Computed values

| Compound | Space group | Case | Functional | Remark | Anisotropic ¹⁸⁷Re hyperfine constant b (A∥ = a + 2b) [MHz] |
|---|---|---|---|---|---|
| MgO | Fm-3m | Re on Mg's site, charge +1, spin 1, about D4h symmetry, nucleus: Re with 6 O at 2.06 to 2.13 Å, part of the defect and with the most spin | r2SCAN on HSE06 geometries | transition-metal guests' couplings missed their lab check; the orbital term is left out, and may be large | 107 |